First-principles data

[r2SCAN] Mn3SeS2 (space group Cmc21, no. 36): site magnetic moment (max.) = 4.16 μB, spontaneous magnetization = 0.00 T, energy of the lowest non-ferromagnetic order relative to the ferromagnetic state = -156 meV per magnetic atom
[r²SCAN+rVV10] K2NbCl6 (space group P4/mnc): calculated band gap = 0.24 eV